| Formula | Space group | System | Functional | Remark | Result |
|---|---|---|---|---|---|
| Al4P3N | Amm2 | - | PBE | without LO-TO splitting | highest zone-center phonon frequency 540 cm-1 |
| tetragonal SrVBi2 | I4/mmm, tetragonal | (001)-plane biaxial strain: -1.5%, cell clamped out of plane | revPBE | - | density of states within about 0.2 eV of the Fermi level 0.477 states/eV per atom; spin polarisation near the Fermi level 62.49 %; largest spin moment on one atom 2.853 μB |
| monoclinic Nb3MoSe6Te2 | Pm, monoclinic | - | rev-vdW-DF2 | - | density 6.658 g/cm³; mean distance to the nearest neighbour 2.610 Å; lattice constant a 6.017 Å; lattice constant b 3.467 Å; lattice constant c 13.19 Å; β of the conventional cell 90.36 ° |
| orthorhombic Sc7GaN8 | Cmmm, orthorhombic | - | PBE | doubtful: it includes the strain energy of another functional's geometry | formation energy -1.71 eV/atom |